zinc-blende GaP, substitutional Cu on the Ga site, q = -2, defect density 1×10²⁰ cm⁻³, RTA at 300 K, without phonon-carrier scattering | r²SCAN + T-matrix and Boltzmann transport (remark: this method missed its lab check on dopants that give free carriers; the defect's scattering is probably a little low; the change in the bonds probably reaches beyond the atoms calculated) | phonon frequency (below which 50% of the heat is carried) 2.0 THz | phonon mean free path (below which 50% of the heat is carried) 740 nm
zinc-blende GaAs, substitutional Bi on the Ga site, charge state 0, defect concentration 1×10²⁰ cm⁻³, T = 300 K, within the RTA | PBEsol (partly with r²SCAN force constants) + T-matrix and Boltzmann transport (remark: the same calculation in r2SCAN missed its lab check; from a small supercell, whose images affect the defect strongly) | phonon frequency (below which 50% of the heat is carried) 2.0 THz | phonon mean free path (below which 50% of the heat is carried) 72 nm
Ge-I, substitutional Li, defect charge -1, spin moment 2 μB, concentration 1·10²⁰ cm⁻³, RTA solution at T = 300 K, neglecting scattering by free electrons and holes | HSE06 (partly with r²SCAN force constants) + T-matrix and Boltzmann transport (remark: the same calculation in r2SCAN missed its lab check on dopants that give free carriers; leaves out scattering by the defect's spin or reorientation; rough, as its electronic state depends on the k-points; rough, as an atom is too loosely held to be harmonic) | phonon frequency (below which 50% of the heat is carried) 0.85 THz | phonon mean free path (below which 50% of the heat is carried) 530 nm
2H-AlN, substitutional As on the N site, charge state 0, defect concentration 1×10²⁰ cm⁻³, T = 300 K, within the RTA | PBEsol (partly with r²SCAN force constants) + T-matrix and Boltzmann transport (remark: the same calculation in r2SCAN missed its lab check) | phonon frequency (below which 50% of the heat is carried) 5.3 THz | phonon mean free path (below which 50% of the heat is carried) 110 nm
AlSb in F-43m, substitutional Ge on the Al site, q = +1, defect density 1×10²⁰ cm⁻³, RTA at 300 K, without phonon-carrier scattering | r²SCAN + T-matrix and Boltzmann transport (remark: this method missed its lab check on dopants that give free carriers; the defect's scattering is probably a little low) | phonon frequency (below which 50% of the heat is carried) 1.5 THz | phonon mean free path (below which 50% of the heat is carried) 230 nm
C in Fd-3m, interstitial Ti, neutral, 1e20 defects/cm³, 300 K, relaxation-time approximation | r²SCAN + T-matrix and Boltzmann transport (remark: this method missed its lab check) | phonon frequency (below which 50% of the heat is carried) 4.4 THz | phonon mean free path (below which 50% of the heat is carried) 2000 nm
3C-SiC, substitutional Au on the C site, q = +3, defect density 1×10²⁰ cm⁻³, RTA at 300 K, without phonon-carrier scattering | HSE06 (partly with r²SCAN force constants) + T-matrix and Boltzmann transport (remark: the same calculation in r2SCAN missed its lab check on dopants that give free carriers; the defect's scattering is probably a little low; from a small supercell, whose images affect the defect strongly) | phonon frequency (below which 50% of the heat is carried) 5.5 THz | phonon mean free path (below which 50% of the heat is carried) 170 nm
α-Al2O3, substitutional Li on the Al site, q = -2, defect density 1×10²⁰ cm⁻³, RTA at 300 K, without phonon-carrier scattering | PBEsol (partly with r²SCAN force constants) + T-matrix and Boltzmann transport (remark: the same calculation in r2SCAN missed its lab check on dopants that give free carriers; the defect's scattering is probably a little low) | phonon frequency (below which 50% of the heat is carried) 4.4 THz | phonon mean free path (below which 50% of the heat is carried) 57 nm
zinc-blende AlP in F-43m, Mg on Al's site, charge -1, no free-carrier scattering, 1e20 defects/cm³, 300 K, relaxation-time approximation | PBEsol (partly with r²SCAN force constants) + T-matrix and Boltzmann transport (remark: the same calculation in r2SCAN missed its lab check on dopants that give free carriers; the defect's scattering is probably a little low) | phonon frequency (below which 50% of the heat is carried) 2.3 THz | phonon mean free path (below which 50% of the heat is carried) 360 nm
monoclinic HfO2, substitutional P on the Hf site, q = -1, P relaxed off-site, no electron–phonon scattering, defect density 1e20 cm⁻³, T = 300 K, relaxation time approximation | PBEsol (partly with r²SCAN force constants) + T-matrix and Boltzmann transport (remark: the same calculation in r2SCAN missed its lab check on dopants that give free carriers; the defect's scattering is probably a little low; the host's anharmonic force constants fit less well than usual) | phonon frequency (below which 50% of the heat is carried) 2.1 THz | phonon mean free path (below which 50% of the heat is carried) 41 nm
wurtzite GaN, substitutional Mo on the Ga site, defect charge +1, spin moment 2 μB, concentration 1·10²⁰ cm⁻³, RTA solution at T = 300 K, neglecting scattering by free electrons and holes | HSE06 (partly with r²SCAN force constants) + T-matrix and Boltzmann transport (remark: the same calculation in r2SCAN missed its lab check on dopants that give free carriers; the defect's scattering is probably a little low; leaves out scattering by the defect's spin or reorientation; from a small supercell, whose images affect the defect strongly) | phonon frequency (below which 50% of the heat is carried) 2.3 THz | phonon mean free path (below which 50% of the heat is carried) 650 nm
zinc-blende BP in F-43m, Mo on B's site, charge +1, 2 unpaired electrons, no free-carrier scattering, 1e20 defects/cm³, 300 K, relaxation-time approximation | r²SCAN + T-matrix and Boltzmann transport (remark: this method missed its lab check on dopants that give free carriers; leaves out scattering by the defect's spin or reorientation) | phonon frequency (below which 50% of the heat is carried) 5.2 THz | phonon mean free path (below which 50% of the heat is carried) 96 nm
wurtzite BeO, H at an interstitial site, q = +1, defect density 1×10²⁰ cm⁻³, RTA at 300 K, without phonon-carrier scattering | r²SCAN + T-matrix and Boltzmann transport (remark: this method missed its lab check on dopants that give free carriers; the defect's scattering is probably a little low; rough, as an atom is too loosely held to be harmonic) | phonon frequency (below which 50% of the heat is carried) 10 THz | phonon mean free path (below which 50% of the heat is carried) 44 nm
BN in F-43m, substitutional P on the B site, 1 × 10²⁰ cm⁻³ defects in the +1 charge state, 1 unpaired electron each, at 300 K in the relaxation time approximation, excluding scattering by free carriers | r²SCAN + T-matrix and Boltzmann transport (remark: this method missed its lab check on dopants that give free carriers; the defect's scattering is probably a little low; leaves out scattering by the defect's spin or reorientation) | phonon frequency (below which 50% of the heat is carried) 7.2 THz | phonon mean free path (below which 50% of the heat is carried) 410 nm
GaInZnO4 in R3m, substitutional Sb on the Ga site, single-mode RTA at T = 300 K, ordered approximant, net defect charge +2 e, 1×10²⁶ defects/m³, e-ph scattering omitted | PBEsol (partly with r²SCAN force constants) + T-matrix and Boltzmann transport (remark: the same calculation in r2SCAN missed its lab check on dopants that give free carriers; the defect's scattering is probably a little low; the real, disordered material conducts heat much less well) | phonon frequency (below which 50% of the heat is carried) 1.5 THz | phonon mean free path (below which 50% of the heat is carried) 230 nm
rutile SnO2 in P4_2/mnm, substitutional Y on the Sn site, q = -1, defect density 1×10²⁰ cm⁻³, RTA at 300 K, without phonon-carrier scattering | PBEsol (partly with r²SCAN force constants) + T-matrix and Boltzmann transport (remark: the same calculation in r2SCAN missed its lab check on dopants that give free carriers; the defect's scattering is probably a little low) | phonon frequency (below which 50% of the heat is carried) 2.9 THz | phonon mean free path (below which 50% of the heat is carried) 61 nm